ωB97M-V//r²SCAN+rVV10 with a CCSD(T) cluster correction run on amorphous SiO2 with 4.1 F per nm², etch step (*O)SiF3 + Cl2(g) → *OCl + SiClF3(g) (Cl2 breaking the last Si-O back bond; once the site has reacted with 2 HF), at a site where one Si atom starts bonded to F at 1.56, F at 1.57, F at 1.57, O at 1.60 Å, 1.45 nm² cell (remark: not checked against measurements; one patch of a glass that a learned potential made; one site of one small amorphous model; the surface is metastable, as it has a lower form) finished: pre-reaction adsorption energy, negative for a bound state = -0.23 eV, reaction energy at infinite separation of both reactants and products = 1.87 eV, energy of the adsorbed products relative to the separated reactants, before desorption = 1.59 eV